Formula & System & Method & Remark & B 1s core-level binding energy (CLBE, from the surface's pre-adsorption vacuum level, aligned to one measured peak) [eV] \\
\hline
hydroxylated α-Al2O3(0001) (15.3 bridging OH/nm²) & B atom (in BCl; bonded to Cl, and to 3 O of the surface) of the adsorbed product of the step O-H* + O-BCl2* → (O)2BCl* + HCl (earlier: BCl3 binds at O-H and loses Cl as HCl), 0.73 nm⁻² coverage & PBEsol ΔSCF on r2SCAN+rVV10 geometries & its lab check passed, but had no case like this; the product may have lower forms & 196.64 \\